Simulation summary

DFT-PBE gives the (10-10) facet of hexagonal PbPt (7.6 Å film) a surface energy γ of 0.63 J m⁻².
RPBE predicts that the (11-20) facet of Al2YSi2 in P-3m1 (10.4 Å film) (remark: doubtful: it includes the strain energy of another functional's geometry) has a surface energy γ of 0.94 J m⁻².
DFT-r2SCAN predicts that the (10-10) facet of δ′-niobium nitride (10.2 Å film) (remark: doubtful: it includes the strain energy of another functional's geometry) has a surface energy γ of 2.35 J m⁻².
WC predicts that the (111) surface of Mg3Sc in Pm-3m (5.2 Å film) (remark: doubtful: it includes the strain energy of another functional's geometry) has a surface energy γ of 0.90 J m⁻².
WC gives the (101) facet of CuAl2-type FeZr2 (6.3 Å film) (remark: doubtful: it includes the strain energy of another functional's geometry) a surface energy γ of 2.15 J m⁻².
DFT-PBEsol predicts that the (11-20) facet of ZnHgSSe in P3m1 (4.1 Å film) has a surface energy γ of 0.23 J m⁻².
PW91 gives the (110) surface of TiNbGe4 in F222 (8.6 Å film) (remark: doubtful: it includes the strain energy of another functional's geometry) a surface energy γ of 1.65 J m⁻².
DFT-PBEsol predicts that the (001) surface of PtPb4 in Ccce (6.7 Å film) has a surface energy γ of 0.61 J m⁻².
Stillinger-Weber (force field) predicts that the (110) surface of zinc-blende GaN in F-43m (6.4 Å film) has a surface energy γ of 2.42 J m⁻².
DFT-PBE gives the (001) facet of monoclinic zirconia in P21/c (5.3 Å film) (remark: doubtful: the cells may differ in a second way, such as a distortion that only some of them made, so their differences needn't come from the stated change) a surface energy γ of 1.04 J m⁻². Experiment gives ZrO2 (monoclinic, P21/c) a mean surface energy of 2.9 J/m² (surface enthalpy, hydrated surface, averaged over facets, calorimetry on nanoparticles).
RPBE gives the (100) facet of Al2GaN3 in Cmc21 (9.4 Å film) (remark: doubtful: it includes the strain energy of another functional's geometry) a surface energy γ of 2.27 J m⁻².
PET-MAD-S 1.6 (machine-learned potential) predicts that the (11-20) facet of NbSiC2 in R3m (6.4 Å film) has a surface energy γ of 2.07 J m⁻².